Computed values

When CaLaIrNi (Amm2) is calculated with hybrid DFT (HSE06) (remark: doubtful: it includes the strain energy of another functional's geometry), the E<sub>f</sub> is -0.40 eV/atom.
We ran hybrid DFT (HSE06) on Ti3GaN (P4/mbm) (remark: doubtful: it includes the strain energy of another functional's geometry) and found that its E<sub>f</sub> is -1.06 eV/atom.
When Cu<sub>5</sub>PdTi<sub>2</sub> (I4/mmm) is calculated with DFT (PBEsol), the E<sub>f</sub> is 0.00 eV/atom.
When BeCaHP (P3m1) is calculated with MACE-MPA-0 (machine-learned potential), the E<sub>f</sub> is -0.80 eV/atom.
When Be1 Hg1 Te4 Zn2 (P-4m2) is calculated with DFT (LDA) (remark: doubtful: it includes the strain energy of another functional's geometry), the E<sub>f</sub> is -0.26 eV/atom.
We ran DFT (r2SCAN) on Au<sub>2</sub>CuIn (P4/mmm) and found that its E<sub>f</sub> is -0.10 eV/atom.
When AgCs<sub>3</sub>Rb<sub>2</sub>Sb<sub>2</sub> (R-3m) is calculated with DFT (PBEsol), the E<sub>f</sub> is -0.41 eV/atom.
We ran PBEsol+D3 on BaLa<sub>2</sub>O<sub>6</sub>Sn (R3) and found that its E<sub>f</sub> is -2.86 eV/atom.
We ran MACE-MPA-0 (machine-learned potential) on CuAg2SbTe4 (Cmmm) and found that its E<sub>f</sub> is -0.05 eV/atom.
When zirconium disulphide (ZrS<sub>2</sub>) (Pca2<sub>1</sub>) is calculated with AM05, the E<sub>f</sub> is -1.42 eV/atom. As measured, ZrS2 (P-3m1) has a formation enthalpy of -135.3 kcal/mol, or -1.956 eV/atom (298 K).
When O<sub>11</sub>P<sub>4</sub>Pd<sub>2</sub>S (P2) is calculated with DFT (PBEsol), the E<sub>f</sub> is -1.59 eV/atom.
When C<sub>2</sub>GeZr (P3m1) is calculated with DFT (LDA) (remark: doubtful: it includes the strain energy of another functional's geometry), the E<sub>f</sub> is 0.27 eV/atom.
We ran DFT (PBEsol) on AuIrVW (Pmmm) and found that its E<sub>f</sub> is -0.06 eV/atom.
When AcCsS<sub>2</sub> (P6<sub>3</sub>/mmc) is calculated with DFT (PBEsol), the E<sub>f</sub> is -1.90 eV/atom.
When CdPb<sub>3</sub>S<sub>2</sub>Se<sub>2</sub> (R-3m) is calculated with DFT (r2SCAN), the E<sub>f</sub> is -0.67 eV/atom.
When AuCu (R-3m) is calculated with AM05, the E<sub>f</sub> is 0.02 eV/atom. In the lab, AuCu (phase not stated) shows a formation enthalpy of -4.46 kcal/mol (298.15 K).